Simulation summary

* initially bare (110)-oriented rutile GeO2 after replacement of 3.7 × 10¹⁴ O atoms/cm² with 2 F per atom removed, 1.07 nm² cell: r2SCAN+rVV10 (remark: from a provisional projection; sensitive to the slab's thickness) mean ICOHP per F–Ge bond, added F with 1 Ge neighbours -7.55 eV, mean BO(F–Ge) by ICOBI, added F bonded to 1 Ge 0.64